First-principles data

We ran HISS on CoInSi [P21/m] and found that its V/N is 14.9 Å³/atom.
When TaMnFeSn [F-43m] is calculated with r2SCAN meta-GGA, the softest optical mode frequency at q = 0 (negative if unstable) is 166.8 cm^-1.
We ran r2SCAN meta-GGA on ordered Zn2AsI0.5Br0.5 [I-4] ((100) biaxial strain, ε = +0.8%) and found that its calculated minimum direct band gap is 1.716 eV.
We ran PBE0 on LiOH [Ama2] and found that its calculated bandgap is 7.30 eV.